| Compound | Case | Theory | Remark | ¹¹⁵In quadrupolar coupling constant C_Q [MHz] |
|---|---|---|---|---|
| low-density a-InGaZnO4 (ρ = 4.75 g/cm³) | In atom (bonded to 5 O at 2.09 to 2.19 Å), pristine structure from quench run 4 | LAK on r²SCAN geometries | such values missed their lab check, which had only other elements; a learned potential made the glass; the sign means little, as η is near 1 | 224 |